Simulation summary

With PBE0-D3(BJ) on r²SCAN+rVV10 geometries, we obtain for one H2O molecule in amorphous SiO2 with one OH group to six Si (modelled as Si36O75H6) (at one cell's lowest site, centred 2.56 Å from the nearest atom of the undisturbed glass, closest contact O to H 1.72 Å) (remark: not checked against measurements; the glass is a bond-switching model) an E$_{sol}$ (vs. free gas, < 0 if bound) of -0.68 eV.
Calculations on a Ga atom (bonded to 4 O; 3.58 Å from the defect) at interstitial H (charge -1; as H on metal; nearest metals Zn at 1.7 Å, Zn at 1.7 Å, Zn at 2.9 Å, Ga at 3.0 Å and Zn at 3.3 Å) in amorphous oxide with a metal composition of In:Ga:Zn = 1:3:6 with LAK on r²SCAN geometries (remark: such values missed their lab check; a learned potential made the glass; usually not the lowest form at this charge; includes a lasting rearrangement of the glass) yield a C_Q(⁷¹Ga) of 21.9 MHz.
With r²SCAN+rVV10 with HSE06 band edges, we obtain for interstitial Mg in wurtzite CdS (space group P6$_{3}$mc, #186) (remark: a further charge may be stable; a lower state may be missing) a highest stable defect charge state of 2 e and a lowest charge state that is stable of 0.00 e.
Calculations on the reaction MoCl5 → MoCl4* + Cl* at a full inhibitor layer of ethanol (bound by EtOH + OH* → C2H5O* + H2O; 4.1 per nm²), less one molecule per cell, on amorphous TiO$_{2}$ with 4.1 OH/nm² (surface cell area 1.46 nm²) with r²SCAN+rVV10 (remark: not checked against measurements; from a constrained structure, not a true saddle; one patch of a glass that a learned potential made; the constraint may raise the top) yield an apparent barrier (transition state vs. separated reactants) of -1.32 eV, an activation energy from the adsorbed state of 0.21 eV and a ΔE$_{TS}$ = E$_{TS}$(with inhibitor) − E$_{TS}$(without inhibitor), best site on each surface of 0.09 eV.